First-principles data

Q: What does LDA+SOC give for GaInAsSb (space group R3m, rhombohedral)?
A: The theoretical band gap Eg is 0.00 eV.

Q: What does mBJ give for colquiriite-type LiCaVF6?
A: The magnetization M is 0.22 μB/atom.